Simulation summary

According to rev-vdW-DF2, the Al_{Fe} defect (site 2 of 3) in ScFe3 in R-3m, #166 (11.1% Al doping) has a DOS within ~0.4 eV of E_F of 1.038 states/eV per atom, a spin polarization ratio near the Fermi energy of -6.07 %, a total spin magnetic moment of the cell of 10.23 μB and a maximum spin magnetic moment on a single atom of 1.574 μB.
At the HSE06 level, Ca2ZnGa4Al3 in P-4m2 shows a DOS within ~0.4 eV of E_F of 0.191 states/eV per atom.
According to HSE06, W substituting for V in L10 VIr in P4/mmm (1 in 16) has a DOS within ~0.4 eV of E_F of 0.690 states/eV per atom.
According to rev-vdW-DF2, the I_{Te} defect (next to 1 Nb and 2 W) in NbW2MoTe8 in Pmm2, #25 (1 out of 16) (remark: doubtful: the average over energy may be far from the value at the Fermi level itself, and can even change the other way) has a DOS within ~0.4 eV of E_F of 0.277 states/eV per atom.
At the PBEsol level, a neutral In vacancy in Sr3InO in Pmma (30-atom cell) shows a DOS within ~0.4 eV of E_F of 0.594 states/eV per atom.
At the r2SCAN-L level, ZrMo3S7Cl in P1, #1 (widely separated impurity pair) shows a DOS within ~0.4 eV of E_F of 0.380 states/eV per atom.
According to OFR2, rock-salt ZrC has a DOS within ~0.4 eV of E_F of 0.152 states/eV per atom.
At the HSE06 level, the Co_{Ga}[0] defect in Mn2Co3Ga in P-3m1, #164 (36-site supercell) shows a DOS within ~0.4 eV of E_F of 0.352 states/eV per atom, a spin polarization ratio near the Fermi energy of -21.42 %, a total spin magnetic moment of the cell of 69.52 μB and a maximum spin magnetic moment on a single atom of 3.516 μB.
At the HSE06 level, Ta3Sn in Pm-3n shows a DOS within ~0.4 eV of E_F of 0.789 states/eV per atom.
According to rVV10, a neutral S vacancy (next to 1 Mo and 2 Ta) in Ta2MoVS8 in Pmm2 (24-atom cell) has a DOS within ~0.4 eV of E_F of 0.468 states/eV per atom, a spin polarization ratio near the Fermi energy of -14.27 %, a total spin magnetic moment of the cell of 4.176 μB and a maximum spin magnetic moment on a single atom of 1.079 μB.
At the r2SCAN level, I substituting for Se (4-fold site) in Ti3Se4 in P63/m (1 in 16) shows a DOS within ~0.4 eV of E_F of 0.617 states/eV per atom.
At the optB88-vdW level, Pb substituting for Al in Pt3Al in Pm-3m (1 in 8) shows a DOS within ~0.4 eV of E_F of 0.604 states/eV per atom.
At the HSE06 level, a neutral Ga vacancy (12-fold site) in SrZn3Ga9 in P-1 (26-atom cell) (remark: doubtful: a label or description may not fit the structure that was computed) shows a DOS within ~0.4 eV of E_F of 0.313 states/eV per atom.
At the r2SCAN level, the Ni_{Co} defect in Heusler HfCo2Sn in Fm-3m, #225 (1 out of 16) shows a DOS within ~0.4 eV of E_F of 0.175 states/eV per atom, a spin polarization ratio near the Fermi energy of 65.86 % and a maximum spin magnetic moment on a single atom of 1.323 μB.
At the r2SCAN level, the V_{I}[0] defect in PrBi2O4I in P4/mmm, #123 (32-site supercell) shows a DOS within ~0.4 eV of E_F of 0.208 states/eV per atom, a spin polarization ratio near the Fermi energy of 65.60 %, a total spin magnetic moment of the cell of 8.029 μB and a maximum spin magnetic moment on a single atom of 1.838 μB.
According to r2SCAN, the Bi_{Nb} defect (site 1 of 2) in Ta3Nb4N7 in I4/mmm, #139 (12.5% Bi doping) has a DOS within ~0.4 eV of E_F of 0.397 states/eV per atom.